Q: What does r2SCAN ΔSCF give for interstitial H in 2H-WS2 [P63/mmc] (2H polytype, at the measured lattice, charge -1, atom: S with 3 W at 2.37 to 2.40 Å, 4.4 Å from the defect) (remark: such values missed their lab check, which had only other elements)?
A: The S 2p core-level binding energy shift from the defect-free crystal is -0.45 eV, the initial-state S 2p binding-energy shift with respect to the pristine crystal is -0.45 eV and the final-state contribution to the S 2p core-level shift relative to the perfect crystal is 0.00 eV.

Task: estimate the PBEsol ΔSCF on r2SCAN geometries result for a substitutional S atom adjacent to a substitutional Te atom in c-Si (charge +2, atom: S with 3 Si at 2.28 to 2.29 Å, part of the defect) (remark: such values missed their lab check, which had only other elements; one k-point can split like atoms by about 0.3 eV; less sure, as charge may have moved towards the hole).
Answer: S 2p core-level shift with respect to S_Si in the 0 charge state 0.39 eV

Task: estimate the PBEsol ΔSCF on r2SCAN geometries result for F on O's site next to S on O's site in monoclinic HfO2 [P21/c] (charge +1, on the O site with 3 Hf at 2.04 to 2.14 Å, atom: S with 5 Hf at 2.38 to 3.20 Å, 1 F at 2.65 Å and 7 O at 2.72 to 3.02 Å, part of the defect) (remark: such values missed their lab check, which had only other elements).
Answer: S 2p core-level shift with respect to S_O in the 0 charge state 0.33 eV

Q: What does r2SCAN ΔSCF give for S replacing N adjacent to a N interstitial in wurtzite AlN [P6<sub>3</sub>mc, hexagonal] (charge 0, atom: S with 1 N at 1.67 Å and 4 Al at 2.13 to 2.65 Å, part of the defect) (remark: such values missed their lab check, which had only other elements)?
A: The S 2p core-level shift with respect to S_N in the +1 charge state is -0.62 eV, the S 2p BE shift due to initial-state effects, relative to the S-on-N defect at q = +1 is -0.53 eV and the final-state relaxation contribution to the S 2p BE shift (reference: S on the N sublattice at charge +1) is -0.09 eV.

Q: What does PBEsol ΔSCF on r2SCAN geometries give for S on O's site next to interstitial F in α-quartz SiO2 [P3221] (charge +1, atom: S with 1 F at 1.63 Å and 2 Si at 2.22 to 2.23 Å, part of the defect) (remark: such values missed their lab check, which had only other elements; less sure, as charge may have moved towards the hole)?
A: The S 2p core-level shift with respect to S_O in the 0 charge state is 4.32 eV.

Task: estimate the HSE06 ΔSCF on r2SCAN geometries result for H in an interstitial position in molybdenite (MoS<sub>2</sub>) [P6<sub>3</sub>/mmc, hexagonal] (2H polytype, at the measured lattice, charge +1, atom: S with 1 H at 1.37 Å and 3 Mo at 2.37 Å, 1.4 Å from the defect) (remark: such values missed their lab check, which had only other elements).
Answer: S 2p core-level binding energy shift from the defect-free crystal 2.17 eV